First-principles data

Compound; System; Theory; H-I distance (forming bond) [Å]; H–I Mayer bond order (forming bond)
transition state of the gas-phase protolysis MoO2I2 + (CH3)3CNH2 → MoO2((CH3)3CNH)I + HI; singlet path; ωB97X-D3(BJ); 1.86; 0.72